DFT results

When an N vacancy near the interface of pseudomorphic Al0.5Ga0.5N on GaN(0001) (1.6 Å into the GaN from interface 1, the Ga face, (0001), of GaN against Al0.5Ga0.5N, at a site bonded to 4 Ga) is calculated with HSE06 hybrid DFT (remark: one site in one model; this method missed its lab check), the vertical level above valence band of GaN (charge +1 to 0) is 3.78 eV, the relaxation energy after the vertical transition (charge +1 to 0) is 0.67 eV, the vertical level above valence band of GaN (charge 0 to +1) is 2.27 eV, the relaxation energy after the vertical transition (charge 0 to +1) is 0.84 eV and the mass-weighted displacement ΔQ between the charge states (+1/0) is 3.3 amu^½ Å.